rev-vdW-DF2 gives a two-dimensional (2D) nanosheet of HgGeSe2 (bilayer, parallel stacking, Se over Se) a unit cell dimension a of 4.137 Å, an average nearest-neighbor distance of 2.624 Å, a z_max − z_min of the atomic positions of 13.22 Å and an interlayer separation d (center to center) of 8.374 Å.